Computed values

A Ga atom (bonded to 4 O; 2.46 Å from the defect) at an O vacancy holding two H (charge +2; as one H on metal and a hydroxyl; the missing O was bonded to 2 In, 1 Ga and 1 Zn; nearest metals Ga at 1.9 Å, Zn at 2.1 Å, In at 2.3 Å, In at 2.5 Å and Zn at 3.3 Å) in melt-quenched amorphous InGaZnO4 (quench rate 3 K/ps) was studied in HSE06 on r2SCAN geometries (remark: such values missed their lab check; a learned potential made the glass), where its C_Q (e²qQ/h) of ⁷¹Ga equals 19.9 MHz.